Calculated properties

Q: What does hybrid DFT (HSE06) give for Ca3W3N5 (calcium tungsten nitride) (P-1)?
A: The computed band gap is 0.00 eV.

Task: estimate the DFT (r2SCAN) result for TiNiAu2 (Pmmn).
Answer: computed band gap 0.00 eV

Q: What does hybrid DFT (HSE06) give for Ag2HF3 (P-1)?
A: The computed band gap is 2.49 eV.

Q: What does hybrid DFT (HSE06) give for La4N2Te2S (C2/m)?
A: The computed band gap is 1.22 eV.

Task: estimate the hybrid DFT (HSE06) result for CmPO4 (P21/c).
Answer: computed band gap 6.98 eV

Q: What does DFT (r2SCAN) give for the Sc-Hg-Tl compound Sc2HgTl (Fm-3m)?
A: The computed band gap is 0.00 eV.

Task: estimate the hybrid DFT (HSE06) result for RbSi3BO8 (C2).
Answer: computed band gap 7.04 eV

Task: estimate the hybrid DFT (HSE06) result for Cs2TlNi2F7 (I4/mmm).
Answer: computed band gap 5.02 eV

Task: estimate the hybrid DFT (HSE06) result for ErAgS2 (erbium silver sulfide) (I4_1md) (remark: 4f levels left out).
Answer: computed band gap 1.89 eV

Q: What does hybrid DFT (HSE06) give for the Hf-Cu-Au-Ga compound Hf2CuAuGa2 (P3m1)?
A: The computed band gap is 0.00 eV.

Q: What does hybrid DFT (HSE06) give for Sr3GeO (Pnma)?
A: The computed band gap is 0.73 eV.

Q: What does DFT (r2SCAN) give for Cs3HgH5 (cesium mercury hydride) (I4/mcm)?
A: The computed band gap is 3.13 eV.